First-principles data

## Ta4N3 in I4/mmm, Al migration by the interstitial mechanism, vacancy-ordered rock-salt structure
DFT (r2SCAN) results
remark: not checked against measurements; the ideal crystal is unstable in this method
migration barrier within the (001) plane: 2.83 eV
upper bound on the 3D migration barrier: 4.06 eV
transition-state solution energy of Al, highest saddle, vs. elemental bulk Al: 8.87 eV

## cubic CTi in Fm3̄m, cubic, cadmium diffusing by the vacancy mechanism, replacing titanium, with a titanium-site vacancy as its partner
optB86b-vdW on r2SCAN geometries results
remark: not checked against measurements; a lower path may be missing; activation energies built on it missed their lab check
migration barrier in all three dimensions: 4.69 eV
maximum saddle-point energy of the dopant-moving jumps, with the lowest dopant–vacancy pair as zero: 4.47 eV

## trigonal NV₂ in P3̄1m, trigonal, cadmium diffusing by the vacancy mechanism, replacing vanadium, with a vanadium-site vacancy as its partner
DFT (r2SCAN) results
remark: not checked against measurements; activation energies built on it missed their lab check
migration barrier in all three dimensions: 2.88 eV
maximum saddle-point energy of the dopant-moving jumps, with the lowest dopant–vacancy pair as zero: 1.18 eV

## tetragonal Al₃Ru₂ in I4/mmm, tetragonal, gold diffusing by the vacancy mechanism, Au substituting for Al together with an Al vacancy as the initial state, whose lowest-energy solute-vacancy complex places Au on an Ru site
optB86b-vdW on r2SCAN geometries results
remark: not checked against measurements; an upper bound; activation energies built on it missed their lab check
migration barrier within the (001) plane: 1.09 eV
upper bound on the 3D migration barrier: 2.41 eV
maximum saddle-point energy of the dopant-moving jumps, with the lowest dopant–vacancy pair as zero: 0.17 eV

## hexagonal CW in P6̄m2, hexagonal, scandium diffusing by the vacancy mechanism, replacing tungsten, with a tungsten-site vacancy as its partner
PBEsol on r2SCAN geometries results
remark: not checked against measurements; activation energies built on it missed their lab check
migration barrier within the (001) plane: 3.96 eV
upper bound on the 3D migration barrier: 4.04 eV
maximum saddle-point energy of the dopant-moving jumps, with the lowest dopant–vacancy pair as zero: 1.48 eV

## trigonal Al₃Ni₂ in P3̄m1, trigonal, iron diffusing by the vacancy mechanism, replacing aluminum, with an aluminum-site vacancy as its partner
DFT (r2SCAN) results
remark: not checked against measurements; activation energies built on it missed their lab check
migration barrier within the (001) plane: 0.98 eV
upper bound on the 3D migration barrier: 1.04 eV
maximum saddle-point energy of the dopant-moving jumps, with the lowest dopant–vacancy pair as zero: 0.98 eV

## cubic AlIr in Pm3̄m, cubic, cadmium diffusing by the vacancy mechanism, replacing aluminum, with an aluminum-site vacancy as its partner
optB86b-vdW on r2SCAN geometries results
remark: not checked against measurements; activation energies built on it missed their lab check
migration barrier in all three dimensions: 2.14 eV
maximum saddle-point energy of the dopant-moving jumps, with the lowest dopant–vacancy pair as zero: 2.14 eV

## HfSiO4 in I41/amd, Ru migration by the interstitial mechanism, path: the lowest for long-range travel along one line, charge +2
DFT-PBEsol results
remark: a change of spin could lower the barrier; not checked against measurements
Em: 2.32 eV
volume of migration, defined as +∂Em/∂p: 6.1 Å³

## cubic NiSi₂ in Fm3̄m, cubic, copper diffusing by the vacancy mechanism, replacing nickel, with a nickel-site vacancy as its partner
PBEsol on r2SCAN geometries results
remark: not checked against measurements; an upper bound; activation energies built on it missed their lab check
migration barrier in all three dimensions: 3.18 eV
maximum saddle-point energy of the dopant-moving jumps, with the lowest dopant–vacancy pair as zero: 2.49 eV

## α-Ti in P63/mmc, Mn migration by the vacancy mechanism, path: the lowest for long-range travel within one plane, on Ti's site, paired with a vacancy of Ti
DFT-PBEsol results
Em: 0.57 eV

## diffusion of the interstitial B along the (101)[010] symmetric tilt grain boundary in θ-CuAl2
DFT-PBEsol results
remark: not checked against measurements; a lower structure of the clean boundary exists
energy barrier to migration along [010]: 1.15 eV
energy barrier to migration along [1̄01]: 1.15 eV
migration barrier along the easiest direction, referenced to bulk: 0.88 eV
migration barrier in the easiest direction minus the bulk's, plus the segregation energy: 0.50 eV

## diffusion of the pair of substitutional Ge and a vacancy on Ni sites along the Σ5 (310)[001] symmetric tilt grain boundary in CsCl-type NiAl
DFT-PBEsol results
remark: not checked against measurements; a path might leave an antisite behind; a lower path may exist
energy barrier to migration along [13̄0]: 4.09 eV
migration barrier along the easiest direction, referenced to bulk: -1.53 eV
migration barrier in the easiest direction minus the bulk's, plus the segregation energy: -3.43 eV

## Nb2N in P-31m, Ge migration by the interstitial mechanism
PBEsol on r2SCAN geometries results
remark: not checked against measurements; a lower, disordered structure isn't counted
migration barrier within the (001) plane: 1.88 eV
migration barrier in all three dimensions: 3.01 eV
transition-state solution energy of Ge, highest saddle, vs. elemental bulk Ge: 6.00 eV
true interstitial energy above the ground-state configuration on a host lattice site: 0.55 eV
direct interstitial hopping barrier (no intermediate substitutional configuration): 1.34 eV

## zinc-blende CdTe in F-43m, O migration by the interstitial mechanism, path: the lowest for long-range travel, charge 0
DFT-PBEsol results
remark: not checked against measurements
Em: 0.69 eV

## hexagonal C₂SiTi₃ in P6₃/mmc, hexagonal, niobium diffusing by the vacancy mechanism, replacing silicon, with a silicon-site vacancy as its partner
optB86b-vdW on r2SCAN geometries results
remark: not checked against measurements; activation energies built on it missed their lab check
migration barrier within the (001) plane: 0.99 eV
maximum saddle-point energy of the dopant-moving jumps, with the lowest dopant–vacancy pair as zero: 0.99 eV

## single Mo adatom on the mixed Mo–Si-terminated C11b MoSi₂(110) surface, bulk-terminated surface
DFT (r2SCAN) results
remark: this method missed its lab check on pure metals' adatoms; its lowest form is Mo on Si's site plus Si adatom; uses lower magnetic states in which it wasn't relaxed; this ideal face wouldn't be stable in equilibrium
migration energy barrier in the [1̄10] direction: 1.87 eV
ETS − E(lowest metastable state) on the migration path along [1̄10]: 0.29 eV
activation energy for migration across [1̄10]: 1.74 eV
migration barrier across [1̄10] relative to the lowest metastable state on the path: 0.16 eV

## TiSi2 in Cmcm, Au migration by the vacancy mechanism, on Si's site, paired with a vacancy of Si, axes a < c < b
optB86b-vdW on r2SCAN geometries results
remark: not checked against measurements; activation energies built on it missed their lab check
migration barrier within the (010) plane: 0.91 eV
upper bound on the 3D migration barrier: 2.24 eV
maximum saddle-point energy of the dopant-moving jumps, with the lowest dopant–vacancy pair as zero: 0.91 eV

## periclase (MgO), manganese interstitial migration, path: the lowest for long-range travel, charge +2
DFT (r2SCAN) results
remark: not checked against measurements
Em: 0.67 eV

## hexagonal B₂Ta in P6/mmm, hexagonal, lithium diffusing by the vacancy mechanism, replacing tantalum, with a tantalum-site vacancy as its partner
DFT (r2SCAN) results
remark: not checked against measurements; the ideal crystal is unstable in this method; activation energies built on it missed their lab check
migration barrier within the (001) plane: 6.17 eV
upper bound on the 3D migration barrier: 8.66 eV
maximum saddle-point energy of the dopant-moving jumps, with the lowest dopant–vacancy pair as zero: 2.11 eV

## hexagonal NTa in P6̄m2, hexagonal, rhenium interstitial migration
DFT (r2SCAN) results
remark: not checked against measurements
migration barrier within the (001) plane: 1.29 eV
migration barrier in all three dimensions: 3.00 eV
transition-state solution energy of Re, highest saddle, vs. elemental bulk Re: 15.24 eV

## cubic O₃Y₂, titanium interstitial migration, path: the lowest for long-range travel, charge +4
hybrid DFT (HSE06) results
remark: depends on the cell's size; not checked against measurements
Em: 1.97 eV
volume of migration, defined as +∂Em/∂p: -1.0 Å³
strain derivative of the migration barrier for biaxial strain in the (001) plane (tensile positive), minimum over orientations: -172 meV/%
maximum ∂Em/∂ε_biax over orientations, (001) plane, tensile strain positive: 129 meV/%
lower limit over orientations of the slope of hopping barrier versus tensile strain, uniaxial loading along [110]: -155 meV/%
maximum strain derivative of the migration barrier over orientations, uniaxial stress along [110] (tensile strain positive): 149 meV/%

## Ta2N in P-31m, Ga migration by the interstitial mechanism
optB86b-vdW on r2SCAN geometries results
remark: not checked against measurements
migration barrier within the (001) plane: 1.55 eV
migration barrier in all three dimensions: 3.00 eV
transition-state solution energy of Ga, highest saddle, vs. elemental bulk Ga: 6.91 eV
true interstitial energy above the ground-state configuration on a host lattice site: 0.25 eV
direct interstitial hopping barrier (no intermediate substitutional configuration): 1.30 eV

## hexagonal Si₃Ti₅ in P6₃/mcm, hexagonal, cadmium diffusing by the vacancy mechanism, replacing titanium, with a titanium-site vacancy as its partner
optB86b-vdW on r2SCAN geometries results
remark: not checked against measurements; an upper bound; activation energies built on it missed their lab check
activation energy for migration in the [001] direction: 2.68 eV
upper bound on the 3D migration barrier: 3.51 eV
maximum saddle-point energy of the dopant-moving jumps, with the lowest dopant–vacancy pair as zero: 1.08 eV

## trigonal CW₂ in P3̄1m, trigonal, antimony diffusing by the vacancy mechanism, replacing tungsten, with a tungsten-site vacancy as its partner
RPBE on r2SCAN geometries results
remark: not checked against measurements; activation energies built on it missed their lab check
migration barrier within the (001) plane: 3.67 eV
upper bound on the 3D migration barrier: 3.86 eV
maximum saddle-point energy of the dopant-moving jumps, with the lowest dopant–vacancy pair as zero: 3.67 eV

## MoN in Pnma, Pt migration by the vacancy mechanism, on Mo's site, paired with a vacancy of Mo, axes b < c < a
optB86b-vdW on r2SCAN geometries results
remark: not checked against measurements; the perfect host can distort, which makes this less sure; a structure wasn't relaxed in its final electronic state; activation energies built on it missed their lab check
activation energy for migration in the [010] direction: 2.95 eV
in-plane (100) migration barrier, upper bound: 3.11 eV
upper bound on the 3D migration barrier: 3.19 eV

## HfN in Fm-3m, Fe migration by the interstitial mechanism
RPBE on r2SCAN geometries results
remark: not checked against measurements
migration barrier in all three dimensions: 0.20 eV
transition-state solution energy of Fe, highest saddle, vs. elemental bulk Fe: 7.06 eV
true interstitial energy above the ground-state configuration on a host lattice site: 0.05 eV
direct interstitial hopping barrier (no intermediate substitutional configuration): 0.15 eV

## diffusion of the interstitial C along the coincidence interface of Al-terminated θ-CuAl2(001) with N-terminated WC-type TaN(0001), 3:15 lattice match, 15° rotation, strains of 0.1% and -3.7% in TaN
DFT-PBEsol results
remark: the same calculation in r2SCAN missed its lab check; an idealized interface; metastable, as the host can rebuild around the defect
energy barrier to migration along [010]: 1.34 eV
energy barrier to migration along [1̄00]: 1.34 eV
migration barrier along the easiest direction, referenced to bulk: 0.62 eV
migration barrier in the easiest direction minus the bulk's, plus the segregation energy: 0.10 eV

## hexagonal B₂Hf in P6/mmm, hexagonal, rhenium interstitial migration
RPBE on r2SCAN geometries results
remark: not checked against measurements
migration barrier within the (001) plane: 2.92 eV
migration barrier in all three dimensions: 3.17 eV
true interstitial energy above the ground-state configuration on a host lattice site: 2.01 eV
direct interstitial hopping barrier (no intermediate substitutional configuration): 1.15 eV

## diffusion of the pair of substitutional B and a vacancy on Si sites along the (011) twin boundary in MnP-type NiSi
DFT-PBEsol results
remark: not checked against measurements
energy barrier to migration along [100]: 1.23 eV
energy barrier to migration along [011̄]: 0.95 eV
migration barrier along the easiest direction, referenced to bulk: 0.03 eV
migration barrier in the easiest direction minus the bulk's, plus the segregation energy: -0.46 eV

## TiB2 in P6/mmm, Cd migration by the vacancy mechanism, on Ti's site, paired with a vacancy of Ti
PBEsol on r2SCAN geometries results
remark: not checked against measurements; activation energies built on it missed their lab check
migration barrier within the (001) plane: 5.56 eV
upper bound on the 3D migration barrier: 8.86 eV
maximum saddle-point energy of the dopant-moving jumps, with the lowest dopant–vacancy pair as zero: 1.18 eV

## HfC in Fm-3m, Ta migration by the interstitial mechanism
DFT (r2SCAN) results
remark: not checked against measurements
migration barrier in all three dimensions: 1.85 eV
transition-state solution energy of Ta, highest saddle, vs. elemental bulk Ta: 11.45 eV

## diffusion of the interstitial H along the coincidence interface of tetragonal MoSi2(110) with N-terminated TiN(111), matched at 4:9 surface cells, rotated by 0.1°, TiN strained by 0.9% and 0.6%
RPBE results
remark: the same calculation in r2SCAN missed its lab check; an idealized interface
energy barrier to migration along [1̄11]: 0.92 eV
in-plane hopping barrier perpendicular to [1̄11]: 0.92 eV
migration barrier along the easiest direction, referenced to bulk: 0.56 eV
migration barrier in the easiest direction minus the bulk's, plus the segregation energy: -0.73 eV